First-principles data

- F-for-O substitution in amorphous Ga-Zn oxide with 5 Ga to every 1 Zn: HISS (remark: a learned potential made the glass; not checked against measurements) σ of ε(+1/-1) over sites 0.27 eV